## monoclinic Ag₂HgSiO₄ (space group Pc, #7)
DFT (PBEsol) results
lattice parameter along the a axis: 5.395 angstrom
b lattice parameter: 6.181 angstrom
c lattice constant: 8.546 angstrom
calculated density: 7.533 g cm⁻³
mean nearest-neighbor separation: 1.882 angstrom
angle between the a and c axes of the conventional cell: 128.1 degrees

## Pb3NiTa2O9 (space group Cm)
PBE+U results
lattice parameter along the a axis: 5.768 angstrom
b lattice parameter: 17.35 angstrom
c lattice constant: 4.102 angstrom
angle between the a and c axes of the conventional cell: 90.50 degrees

## AlNbAs₂Br₂, nanosheet
DFT (PBEsol) results
lattice parameter along the a axis: 3.575 angstrom
b lattice parameter: 6.281 angstrom
mean nearest-neighbor separation: 2.523 angstrom
thickness excluding van der Waals radii: 3.332 angstrom

## tetragonal In₂S₂Te (space group I4/mmm, #139)
DFT (PBEsol) results
lattice parameter along the a axis: 4.815 angstrom
c lattice constant: 9.867 angstrom
calculated density: 6.117 g cm⁻³
mean nearest-neighbor separation: 2.798 angstrom